r2SCAN run on Sc₂MgPd₄Ga (space group P4/mmm, No. 123) finished: Pd–Ga nearest-neighbor distance = 2.75 angstrom, Sc–Pd nearest-neighbor distance = 2.75 angstrom, Mg–Pd nearest-neighbor distance = 2.79 angstrom
r2SCAN run on Ca₃ZnAl₃Sn₂ (space group P6̄2m, No. 189) finished: Zn–Al nearest-neighbor distance = 2.80 angstrom, Al–Sn nearest-neighbor distance = 2.91 angstrom, Ca–Zn nearest-neighbor distance = 2.99 angstrom
r2SCAN run on ScRu₂Sn (space group P4/mmm, No. 123) finished: Ru–Sn nearest-neighbor distance = 2.74 angstrom, Sc–Ru nearest-neighbor distance = 2.80 angstrom
r2SCAN run on Ba₆Ir₂In (space group Immm, No. 71) finished: nearest-neighbour Ir–Ir distance = 2.58 angstrom, Ba–Ir nearest-neighbor distance = 3.16 angstrom, Ba–In nearest-neighbor distance = 3.49 angstrom
r2SCAN+U run on LiIn₂TiCl₆ (space group P1̄, No. 2) finished: Ti–Cl nearest-neighbor distance = 2.39 angstrom, Li–Cl nearest-neighbor distance = 2.53 angstrom, In–Cl nearest-neighbor distance = 3.20 angstrom
r2SCAN run on KBeUS₄ (space group P2₁/m, No. 11) finished: Be–S nearest-neighbor distance = 2.08 angstrom, U–S nearest-neighbor distance = 2.57 angstrom, K–S nearest-neighbor distance = 3.13 angstrom
r2SCAN+U+rVV10 run on CsSrMnCl₆ (space group C2, No. 5) finished: Mn–Cl nearest-neighbor distance = 2.31 angstrom, Sr–Cl nearest-neighbor distance = 2.81 angstrom, Cs–Cl nearest-neighbor distance = 3.40 angstrom
r2SCAN run on Au5Bi4 (space group I4/mmm) finished: Au–Bi nearest-neighbor distance = 2.86 angstrom
r2SCAN+rVV10 run on C₁₀H₆O₄N₄ (space group Fmmm, No. 69) finished: H–N nearest-neighbor distance = 1.05 angstrom, C–H nearest-neighbor distance = 1.08 angstrom, C–O nearest-neighbor distance = 1.25 angstrom, nearest-neighbour C–C distance = 1.39 angstrom
r2SCAN run on LuB₆O₉(OH)₃ (space group R3c, No. 161) finished: H–O nearest-neighbor distance = 0.98 angstrom, B–O nearest-neighbor distance = 1.36 angstrom, Lu–O nearest-neighbor distance = 2.29 angstrom
r2SCAN run on ScRu₄Sn₃ (space group I4/mmm, No. 139) finished: Ru–Sn nearest-neighbor distance = 2.71 angstrom, Sc–Ru nearest-neighbor distance = 2.79 angstrom
r2SCAN run on Ca₂Pt₂Al₃Sn (space group Cm, No. 8) finished: Pt–Al nearest-neighbor distance = 2.51 angstrom, Pt–Sn nearest-neighbor distance = 2.72 angstrom, Ca–Pt nearest-neighbor distance = 2.89 angstrom
r2SCAN run on Rh6Zn5Ga (space group Cmmm) finished: Rh–Ga nearest-neighbor distance = 2.57 angstrom, Rh–Zn nearest-neighbor distance = 2.57 angstrom
r2SCAN run on MoCo₅Ga₄ (space group P4/mmm, No. 123) finished: Co–Ga nearest-neighbor distance = 2.47 angstrom, Mo–Co nearest-neighbor distance = 2.61 angstrom
r2SCAN run on Pt₆BBi₂ (space group C2/m, No. 12) finished: Pt–B nearest-neighbor distance = 2.24 angstrom, Pt–Bi nearest-neighbor distance = 2.89 angstrom
r2SCAN run on Sr₂Ir₃AuGa₄ (space group P4̄m2, No. 115) finished: Ir–Ga nearest-neighbor distance = 2.50 angstrom, Au–Ga nearest-neighbor distance = 2.57 angstrom, Sr–Ga nearest-neighbor distance = 3.29 angstrom
r2SCAN run on Hf2CuGa3 (space group R-3m) finished: Cu–Ga nearest-neighbor distance = 2.54 angstrom, Hf–Ga nearest-neighbor distance = 2.97 angstrom
r2SCAN run on NiPt₃B₂ (space group Pm, No. 6) finished: Ni–B nearest-neighbor distance = 2.05 angstrom, Pt–B nearest-neighbor distance = 2.13 angstrom
r2SCAN run on CaY₂Zr₃N₆ (space group C2/m, No. 12) finished: Zr–N nearest-neighbor distance = 2.27 angstrom, Y–N nearest-neighbor distance = 2.42 angstrom, Ca–N nearest-neighbor distance = 2.45 angstrom
r2SCAN+U+rVV10 run on Sr₂CuO₂I₂ (space group I4/mmm, No. 139) finished: Cu–O nearest-neighbor distance = 2.01 angstrom, Sr–O nearest-neighbor distance = 2.60 angstrom, Sr–I nearest-neighbor distance = 3.33 angstrom
r2SCAN run on ScNi₂Al₄ (space group Pnma, No. 62) finished: Ni–Al nearest-neighbor distance = 2.36 angstrom, Sc–Al nearest-neighbor distance = 2.84 angstrom
r2SCAN run on La₃Co₄Ge₄ (space group I4̄3m, No. 217) finished: Co–Ge nearest-neighbor distance = 2.36 angstrom, La–Ge nearest-neighbor distance = 3.05 angstrom
r2SCAN+rVV10 run on CrSbSe₃ (chromium antimony triselenide) (space group P2₁/m, No. 11) finished: Cr–Se nearest-neighbor distance = 2.55 angstrom, Sb–Se nearest-neighbor distance = 2.62 angstrom
r2SCAN run on SrAg₂F₆ (space group Cmcm, No. 63) finished: Ag–F nearest-neighbor distance = 2.06 angstrom, Sr–F nearest-neighbor distance = 2.44 angstrom
r2SCAN run on BaCaCu₂As₂ (space group P3̄m1, No. 164) finished: Cu–As nearest-neighbor distance = 2.45 angstrom, Ca–Cu nearest-neighbor distance = 3.10 angstrom, Ba–As nearest-neighbor distance = 3.39 angstrom
r2SCAN run on Rb₂USi₄O₁₂ (space group P1̄, No. 2) finished: Si–O nearest-neighbor distance = 1.58 angstrom, U–O nearest-neighbor distance = 1.82 angstrom, Rb–O nearest-neighbor distance = 2.94 angstrom
r2SCAN run on β-RuP4 (space group P-1) finished: nearest-neighbour P–P distance = 2.16 angstrom, Ru–P nearest-neighbor distance = 2.32 angstrom
r2SCAN+rVV10 run on Y₂Se₃ (diyttrium triselenide) (space group C2/c, No. 15) finished: Y–Se nearest-neighbor distance = 2.82 angstrom
r2SCAN run on MgRu₂Ga₂ (space group P4/mbm, No. 127) finished: Ru–Ga nearest-neighbor distance = 2.54 angstrom, Mg–Ru nearest-neighbor distance = 2.63 angstrom
r2SCAN run on K2PtO2 (space group Cmc21) finished: Pt–O nearest-neighbor distance = 2.06 angstrom, K–O nearest-neighbor distance = 2.63 angstrom
r2SCAN run on Ca₂Cu₃Ge₂ (space group C2/m, No. 12) finished: nearest-neighbour Cu–Cu distance = 2.45 angstrom, Cu–Ge nearest-neighbor distance = 2.51 angstrom, Ca–Cu nearest-neighbor distance = 2.91 angstrom
r2SCAN+U run on Na₅Ce₂F₁₂ (space group C2/m, No. 12) finished: Ce–F nearest-neighbor distance = 2.21 angstrom, Na–F nearest-neighbor distance = 2.23 angstrom